Simulation summary

Calculations on Cd$_{2}$PbRb$_{2}$Te$_{4}$ (space group C2/m) (in the unit cell of Rb$_{2}$PbCd$_{2}$Se$_{4}$) with HSE06 yield a mean nearest-neighbour distance of 2.976 angstrom and an average distance from the Te site to its first coordination shell of 2.826 angstrom.
With r2SCAN, we obtain for AlCa$_{2}$Si (space group Cmcm) (in the unit cell of Ca$_{2}$GaAl) a mean nearest-neighbour distance of 2.920 angstrom and an average Si-site bond length (2 nearest neighbors) of 2.717 angstrom.
Calculations on La2SSeH2 (space group P-3m1) (on the lattice of Y2SSeH2) with r2SCAN yield a mean nearest-neighbour distance of 2.433 angstrom and an average La-site bond length (3 nearest neighbors) of 2.196 angstrom.
With r2SCAN, we obtain for Ba2PtAu (space group Amm2) (on the lattice of Ca2PtAu) a mean nearest-neighbour distance of 2.902 angstrom and an average Ba-site bond length (7 nearest neighbors) of 3.071 angstrom.
With r2SCAN, we obtain for VZn$_{2}$ (space group P6/mmm) (in the unit cell of VCu$_{2}$) a mean nearest-neighbour distance of 2.397 angstrom and an average Zn-site bond length (11 nearest neighbors) of 2.551 angstrom.
With r2SCAN, we obtain for Ta2WCO2 (space group Amm2) (on the lattice of Ta2WCN2) a mean nearest-neighbour distance of 2.170 angstrom and an average O-site bond length (6 nearest neighbors) of 2.246 angstrom.
With r2SCAN, we obtain for CGe$_{5}$Sn$_{2}$ (space group Cmm2) (ε$_{biax}$ = +1.6% in the (100) plane, all other strains zero) a mean nearest-neighbour distance of 2.321 angstrom, a minimum first-shell coordination distance d$_{min}$ of Ge of 2.149 angstrom and a distance from Ge to its farthest first-shell neighbor of 2.625 angstrom.
Calculations on γ-tungsten trioxide with r2SCAN (remark: doubtful: two programs disagree under PBEsol) yield a mean nearest-neighbour distance of 1.790 angstrom and a minimum first-shell coordination distance d$_{min}$ of O of 1.774 angstrom.
With r2SCAN, we obtain for SnTiV$_{2}$ (space group Ama2) (in the unit cell of TiNb$_{2}$Sn) (remark: doubtful) a mean nearest-neighbour distance of 2.706 angstrom and an average V-site bond length (14 nearest neighbors) of 3.075 angstrom.
Calculations on BaAgSeF (space group P4/nmm) (+3% uniaxial strain along [100], other dimensions held) with HSE06 yield a mean nearest-neighbour distance of 2.712 angstrom, a minimum first-shell coordination distance d$_{min}$ of Ba of 2.650 angstrom and a distance from Ba to its farthest first-shell neighbor of 2.697 angstrom.
Calculations on PbTiO3 (space group P21/m) (+3% biaxial strain in the (100) plane, other dimensions held) with r2SCAN yield a mean nearest-neighbour distance of 1.919 angstrom, a minimum first-shell coordination distance d$_{min}$ of O of 1.763 angstrom and a distance from O to its farthest first-shell neighbor of 2.026 angstrom.
Calculations on IrRhAgGa (space group F-43m) (on the lattice of IrRhZnGa) with r2SCAN yield a mean nearest-neighbour distance of 2.597 angstrom and an average Ag-site bond length (8 nearest neighbors) of 2.597 angstrom.
Calculations on SrSnF₆ (space group R-3) (at the lattice parameters of BaSnF₆) with r2SCAN yield a mean nearest-neighbour distance of 2.075 angstrom and an average Sr-site bond length (12 nearest neighbors) of 2.823 angstrom.
Calculations on Al$_{2}$Ca$_{2}$Se$_{5}$ (space group P$\bar{3}$m1) (ε$_{biax}$ = +1.5% in the (0001) plane, all other strains zero) with HSE06+D3 yield a mean nearest-neighbour distance of 2.539 angstrom, a minimum first-shell coordination distance d$_{min}$ of Ca of 2.864 angstrom and a distance from Ca to its farthest first-shell neighbor of 2.931 angstrom.
With r2SCAN, we obtain for GaNbZn$_{2}$ (space group P4/mmm) (uniaxial strain ∥ [100]: -2.25%, transverse dimensions constant) a mean nearest-neighbour distance of 2.712 angstrom, a minimum first-shell coordination distance d$_{min}$ of Ga of 2.712 angstrom and a distance from Ga to its farthest first-shell neighbor of 2.779 angstrom.
Calculations on CuZnAs (space group P63mc) (+2.4% biaxial strain in the (11-20) plane, other dimensions held) with r2SCAN yield a mean nearest-neighbour distance of 2.452 angstrom, a minimum first-shell coordination distance d$_{min}$ of As of 2.441 angstrom and a distance from As to its farthest first-shell neighbor of 2.756 angstrom.